Computed values

formula  space group  method  Ce³⁺ 5d-to-CB energy separation ΔE [eV]
orthorhombic LaScO3  Pnma  r2SCAN+U, at the excited state's structure  0.11
tetragonal lanthanum oxide bromide (LaOBr)  #129  r2SCAN+U, at the excited state's structure  0.41
monoclinic AlN3SiSr  #9  r2SCAN+U, at the excited state's structure  1.68